[DFT-HSE06] Rb4US5 in I4/m: theoretical bandgap energy = 2.0 eV
[DFT-HSE06] Se2F in P1: theoretical bandgap energy = 1.1 eV
[DFT-HSE06] Pu(TeO3)2 in P21/c: theoretical bandgap energy = 2.8 eV
[DFT-HSE06] AlOF (aluminium oxyfluoride) in Pmmn: theoretical bandgap energy = 7.7 eV
[DFT-HSE06] In2SeS in P3m1: theoretical bandgap energy = 1.1 eV
[DFT-HSE06] Ba2GeTeSe5 in Cmc21: theoretical bandgap energy = 0.0 eV
[DFT-HSE06] HfN (hafnium mononitride) in P63/mmc: theoretical bandgap energy = 0.0 eV; vs experiment: HfN (Fm-3m): band gap 0 eV (a metal, no gap)
[DFT-r2SCAN] Zr3Ir2Zn in Pmma: theoretical bandgap energy = 0.0 eV
[DFT-HSE06] K4Be3O5 in C2/c: theoretical bandgap energy = 4.9 eV
[DFT-r2SCAN] TaGa2 in I41/amd: theoretical bandgap energy = 0.0 eV
[r²SCAN+rVV10] In5GaBr6 in C2/m: theoretical bandgap energy = 1.1 eV
[DFT-r2SCAN] Li2SrPuO6 in R-3: theoretical bandgap energy = 0.6 eV
[DFT-HSE06] LaCuSnS3 in Pnma: theoretical bandgap energy = 1.5 eV
[DFT-HSE06] LiLuSn in P63mc: theoretical bandgap energy = 0.0 eV
[DFT-r2SCAN] La5Pt5Au2 in C2/m: theoretical bandgap energy = 0.0 eV
[DFT-HSE06] NaYbMo2O8 in I-4: theoretical bandgap energy = 4.2 eV
[DFT-r2SCAN] HfTiAg2Ge4 in P4mm: theoretical bandgap energy = 0.0 eV
[r²SCAN+rVV10] C14H16S4 in P-1: theoretical bandgap energy = 2.2 eV
[DFT-HSE06] C7H6N2O3 in P21/c: theoretical bandgap energy = 2.9 eV
[DFT-HSE06] LaAu(CO3)2 in C2/c: theoretical bandgap energy = 5.2 eV
[DFT-HSE06] CoSb2O4 in P42/m: theoretical bandgap energy = 3.0 eV
[DFT-r2SCAN] Ti2Ta4In3C3 in C2/c: theoretical bandgap energy = 0.0 eV
[DFT-r2SCAN] Na2BaPbO4 in I-42m: theoretical bandgap energy = 2.1 eV
[DFT-HSE06] C10H8N2O2 in C2/c: theoretical bandgap energy = 3.7 eV